| formula | system | functional | remark | result |
|---|---|---|---|---|
| m-HfO2(-111) with surface chlorine in both bridging (6.9 nm⁻²) and terminal (2.3 nm⁻²) positions | reaction Mo(PhEt)2 → Mo(PhEt)* + PhEt (Mo(PhEt)2 = bis(ethylbenzene)molybdenum), in-plane cell area 1.31 nm², pressure of the gas 10 Pa | transition-state theory on r2SCAN+rVV10 | not checked against measurements; includes the strain of a crowded layer | Arrhenius activation energy of desorption of the gaseous product (250 °C) 0.51 eV; log10 of the prefactor of desorption of the gaseous product in s⁻¹ (250 °C) 16.7; log10 of the rate constant of desorption of the gaseous product in s⁻¹ (250 °C) 11.8 |
| a-Ta2O5 (4.7 OH nm⁻²) bearing O-Mo(C6H6)(C6H6·H)* from O-H* + Mo(C6H6)2 → O-Mo(C6H6)(C6H6·H)* | reaction Mo(C6H6)(C6H6·H)* + H2 → MoH(C6H6)* + C6H6·H2, in-plane cell area 1.27 nm², pressure of the gas 10 Pa | transition-state theory on ωB97M-V//r2SCAN+rVV10 | not checked against measurements; one patch of a glass that a learned potential made; the slab has a lower form; with estimated vibrations | Arrhenius activation energy of desorption of the gaseous product (250 °C) 1.98 eV; log10 of the rate constant of desorption of the gaseous product in s⁻¹ (250 °C) -0.2 |
| amorphous Al2O3 surface with 7.2 OH per nm², after dissociative adsorption Ru(chd)(CO)3 → Ru(chd)(CO)2* + CO | reaction Ru(chd)(CO)2* + H2 → Ru(chd)(CO)2(H2) (which leaves the surface), in-plane cell area 1.11 nm², pressure of the gas 10 Pa | transition-state theory on HSE06-D3(BJ)//r2SCAN+rVV10 | not checked against measurements; one patch of a glass that a learned potential made; the slab has a lower form | Arrhenius activation energy of desorption of the gaseous product (250 °C) 0.79 eV; log10 of the rate constant of desorption of the gaseous product in s⁻¹ (250 °C) 9.7 |
| amorphous SiO2 surface with an OH density of 4.1 nm⁻² | reaction [C8H17O3P]H* + MoO2Cl2 → [C8H17O3P]MoO2Cl* + HCl at a full inhibitor layer of octylphosphonic acid (bound by OctPO3H2 + OH* → PC8H18O3* + H2O; 4.1 per nm²), in-plane cell area 1.45 nm², pressure of the gas 10 Pa | transition-state theory on HSE06-D3(BJ)//r2SCAN+rVV10 | not checked against measurements; a chelated product may be lower; one patch of a glass that a learned potential made; the separated products may be too high; the slab has a lower form; with estimated vibrations | Arrhenius activation energy of desorption of the gaseous product (400 °C) 0.52 eV; log10 of the rate constant of desorption of the gaseous product in s⁻¹ (400 °C) 12.0 |
| clean Cu(111) | reaction [C6H6N]* + HfCp2Me2 → Me* + [C6H6N]Hf(C5H5)2Me (HfCp2Me2 = bis(cyclopentadienyl)dimethylhafnium) at a full inhibitor layer of aniline (bound by aniline → C6H6N* + ½ H2; 5.4 per nm²), less one molecule per cell,, in-plane cell area 1.48 nm², pressure of the gas 10 Pa | transition-state theory on optB88-vdW//r2SCAN+rVV10 | not checked against measurements; a surface atom is drawn up, over an unknown barrier; with estimated vibrations | Arrhenius activation energy of desorption of the gaseous product (250 °C) 1.36 eV; log10 of the rate constant of desorption of the gaseous product in s⁻¹ (250 °C) 5.8 |
| Si(100)-(2×1), with one H on each dimer atom, carrying the product of MoOF4 → MoOF4* (with new covalent bonds, with further changes of bonds) | reaction MoF4(μ-O)* + H2 → MoHF3(μ-O)* + HF, 1.18 nm² cell, gas at 10 Pa | transition-state theory on r2SCAN+rVV10 | not checked against measurements; other bonds change too; the precursor's own reaction is doubtful | Arrhenius activation energy of desorption of the gaseous product (250 °C) 0.29 eV; log10 of the prefactor of desorption of the gaseous product in s⁻¹ (250 °C) 15.6; log10 of the rate constant of desorption of the gaseous product in s⁻¹ (250 °C) 12.8 |
| amorphous Si3N4 with 4.3 NH2 and 4.3 NH per nm² | reaction N-H* + Y(MeCp)3 → N-Y(MeCp)2* + MeCpH (Y(MeCp)3 = tris(methylcyclopentadienyl)yttrium), 1.16 nm² cell, gas at 10 Pa | transition-state theory on rev-vdW-DF2//r2SCAN+rVV10 | not checked against measurements; its edge-sharing tetrahedra may be unusually reactive; one patch of a glass that a learned potential made; the reference surface relaxed to a lower form; the slab has a lower form | Arrhenius activation energy of desorption of the gaseous product (250 °C) 0.67 eV; log10 of the rate constant of desorption of the gaseous product in s⁻¹ (250 °C) 10.7 |
| bare W(110) | reaction C4H9S* + H2 → BuSH + H* at a full inhibitor layer of butanethiol (bound by BuSH → C4H9S* + ½ H2; 6.1 per nm²), 1.48 nm² cell, gas at 10 Pa | transition-state theory on optB88-vdW//r2SCAN+rVV10 | r2SCAN+rVV10 missed its lab check on layers' densities and losses | Arrhenius activation energy of desorption of the gaseous product (250 °C) 1.51 eV; log10 of the rate constant of desorption of the gaseous product in s⁻¹ (250 °C) 3.9 |
| TiN(111), with a full layer of O in the places of the next N, and H on one O in three | reaction O-H* + Hf(OiPr)4 → O-Hf(OiPr)3* + iPrOH (Hf(OiPr)4 = tetraisopropoxohafnium), 1.62 nm² cell, gas at 10 Pa | transition-state theory on r2SCAN+rVV10 | not checked against measurements | Arrhenius activation energy of desorption of the gaseous product (250 °C) 1.32 eV; log10 of the prefactor of desorption of the gaseous product in s⁻¹ (250 °C) 19.1; log10 of the rate constant of desorption of the gaseous product in s⁻¹ (250 °C) 6.4 |
| clean Rh(111) | reaction [C6H6N]* + Ru(tmm)(CO)3 → [C6H6N]Ru(tmm)(CO)2* + CO (Ru(tmm)(CO)3 = tricarbonyl(trimethylenemethane)ruthenium) at a full inhibitor layer of aniline (bound by aniline → C6H6N* + ½ H2; 3.0 per nm²), less one molecule per cell,, in-plane cell area 0.99 nm², pressure of the gas 10 Pa | transition-state theory on optB88-vdW//r2SCAN+rVV10 | not checked against measurements; its electronic state is in doubt; r2SCAN+rVV10's magnetism here may be an artefact; with estimated vibrations | Arrhenius activation energy of desorption of the gaseous product (250 °C) 1.76 eV; log10 of the rate constant of desorption of the gaseous product in s⁻¹ (250 °C) -1.2 |
| wurtzite CoO(0001) with 5.7 bridging OH per nm² (a model of cobalt's native oxide), carrying the product of Ru(tmm)(CO)3 → C7H5O3Ru* + H* (by C-H scission, and then H2O leaves to the gas, taking the surface's OH with it) | reaction Ru(CO)3(C4H5)* + H2 → Ru(CO)2(C4H5)(H2)* + CO, in-plane cell area 1.40 nm², pressure of the gas 10 Pa | transition-state theory on rev-vdW-DF2//r2SCAN+rVV10 | not checked against measurements; the precursor's own reaction is doubtful; this method nearly closes the oxide's gap | Arrhenius activation energy of desorption of the gaseous product (250 °C) 0.54 eV; log10 of the rate constant of desorption of the gaseous product in s⁻¹ (250 °C) 10.8 |
| bare Mo(110) | reaction C8H17S* + H2 → OctSH + H* at a full inhibitor layer of 1-octanethiol (bound by OctSH → C8H17S* + ½ H2; 5.9 per nm²), 1.54 nm² cell, gas at 10 Pa | transition-state theory on optB88-vdW//r2SCAN+rVV10 | r2SCAN+rVV10 missed its lab check on layers' densities and losses | Arrhenius activation energy of desorption of the gaseous product (250 °C) 2.75 eV; log10 of the rate constant of desorption of the gaseous product in s⁻¹ (250 °C) -5.2 |